When monoclinic W$_{2}$MoSe$_{4}$Te$_{2}$ in Cm is calculated with r²SCAN+D3(BJ) (remark: doubtful), the mean electron effective mass is 0.59 m_e.
When tetragonal barium calcium titanium hydride BaCa$_{2}$Ti$_{2}$H$_{14}$ in I4/mmm is calculated with HSE, the lattice constant a is 5.192 Å and the lattice constant c is 13.59 Å.
We ran TPSS on a two-dimensional crystal of monoclinic Sn$_{4}$Ge$_{4}$Se$_{5}$Te$_{3}$ in Pm (2-layer) (remark: doubtful) and found that its ionization energy is 4.18 eV.
When a neutral phosphorus vacancy in orthorhombic Al$_{2}$PAs in Pca2$_{1}$ (32-site supercell) is calculated with r²SCAN, the computed widest gap near the Fermi level is 0.221 eV and the computed gap between filled and empty levels is 0.219 eV.
When hexagonal magnesium rhodium silicide Mg$_{2}$RhSi in P6$_{3}$/mmc is calculated with SCAN+rVV10, the density of states within about 0.2 eV of the Fermi level is 0.222 states/eV per atom.
We ran HSE on monoclinic Ga$_{2}$Al$_{8}$P$_{4}$Sb$_{5}$As in C2 and found that its volume is 24.8 Å³/atom.
When the (010) facet of orthorhombic TiMoAl$_{2}$ intermetallic in Imm2 (12.6 Å thick layer) is calculated with r²SCAN, the mean distance to the nearest neighbour is 2.673 Å, the distance between the film's outermost nuclei is 10.69 Å and the shortest distance between two atoms is 2.591 Å.
We ran PET-MAD-S 1.6 (machine-learned potential) on monoclinic hafnium zirconium gallium silicide HfZr$_{3}$GaSi in C2 and found that its shear modulus (Hill average) is 66.21 GPa, its Young's modulus (Hill average) is 162.7 GPa, its highest zone-centre vibration of the computed cell is 295.6 cm⁻¹, its energy of mixing from Zr4GaSi and Hf4GaSi in the I422 structure is 1.129 meV/atom, its Poisson's ratio (Hill average) is 0.229 and its longitudinal speed of sound in a polycrystal is 4.954 km/s.
We ran HSE06+D3(BJ) on a neutral indium vacancy (site 1 of 4) in orthorhombic In$_{2}$SeS in Imm2 (pure-element reservoirs, 32-atom supercell) (remark: doubtful: it includes the strain energy of another functional's geometry) and found that its formation energy is 3.30 eV.
When the (110) surface of V2CrMn in Fm-3m (8.1 Å film) is calculated with r²SCAN, the mean distance to the nearest neighbour is 2.420 Å, the distance between the film's outermost nuclei is 6.030 Å and the shortest distance between two atoms is 2.383 Å.
We ran r²SCAN on a thin film exposing the (11-20) face of lanthanum zirconium palladium antimonide LaZrPd$_{2}$Sb$_{2}$ (roughly 9 angstroms thick, using the ordered phase's crystallographic axes, outermost lanthanum atoms replaced by lutetium) and found that its computed band gap is 0.00 eV.
When arsenic substituting for tellurium (site 2 of 7) in monoclinic cadmium mercury zinc telluride Cd$_{2}$Hg$_{2}$Zn$_{3}$Te$_{7}$ in Cm (on 1 of 21 sublattice sites) is calculated with GGA-PBEsol, the substitution energy is 1.03 eV.
When tetragonal In$_{2}$BP$_{3}$(100) surface in I-4m2 (3.7 Å thick layer) is calculated with r²SCAN, the surface energy is 0.49 J/m2.
When monoclinic TiSiO$_{4}$(001) surface in P2$_{1}$/c (9.5 Å thick layer) is calculated with HSE, the computed band gap is 3.78 eV.
We ran AM05 on monoclinic sodium copper zirconium sulfide Na$_{2}$Cu$_{2}$ZrS$_{4}$(010) surface in C2/m (7.4 Å thick layer) and found that its ionization energy is 4.72 eV.
When tantalum substituting for molybdenum (15-fold site) in orthorhombic molybdenum nickel boride Mo$_{3}$NiB$_{3}$ in Cmcm (on 1 of 18 sublattice sites) is calculated with r²SCAN, the lattice constant a is 3.183 Å, the lattice constant b is 8.422 Å, the lattice constant c is 10.74 Å, the mean distance from the doped site to its 15 nearest neighbours is 2.615 Å and the change in volume per atom is 0.416 %.
When a sheet of Pt3S2Te4 is calculated with GGA-PBEsol, the formation energy is -0.31 eV/atom.
When a neutral aluminum vacancy (next to 8 Al and 4 Cu) in tetragonal TaCuAl$_{6}$ intermetallic in P4/mmm (pure-element reservoirs, 32-atom supercell) is calculated with r²SCAN+SOC, the formation energy is -0.23 eV.
We ran r²SCAN on tetragonal MnAu$_{12}$Ag$_{3}$ intermetallic in P4/mmm (remark: doubtful) and found that its density of states within about 0.4 eV of the Fermi level is 0.305 states/eV per atom.
When scandium substituting for titanium (next to 3 S and 3 Se) in triclinic Ti$_{2}$Pt$_{3}$S$_{5}$Se$_{5}$ in P1 (on 1 of 4 sublattice sites) is calculated with rVV10, the density of states within about 0.4 eV of the Fermi level is 0.238 states/eV per atom.
When Fe3Al in Fm-3m is calculated with r²SCAN, the lattice constant a is 5.786 Å. In the lab, it shows a = 5.792 Å (BiF3 type (D03)).
We ran GGA-PBEsol on CaMnAsH in P4/nmm and found that its lowest optical phonon at the zone centre (negative if imaginary) is 124.5 cm⁻¹.
We ran SevenNet-l3i5 (machine-learned potential) on tetragonal cesium ruthenium arsenide CsRu$_{2}$As$_{2}$(101) surface in I4/mmm (11.6 Å thick layer) and found that its surface energy is 0.85 J/m2.
We ran r²SCAN on La3Ni8Au in Cm and found that its density of states within about 0.4 eV of the Fermi level is 0.616 states/eV per atom.